Compound & Symmetry & Case & Functional & Remark & Defect formation enthalpy with the Fermi energy at midgap [eV] & q minimizing the formation energy E$_{f}$(q) at E$_{F}$ = E$_{g}$/2 above the VBM [e] \\
\hline
zinc-blende ZnSe & F$\bar{4}$3m, #216 & Y dopant on a Zn site ($\mathrm{Y_{Zn}}$), each chemical potential set to the energy per atom of the pure element & r2SCAN with HSE06 band edges & not checked against measurements & -1.86 & 1 \\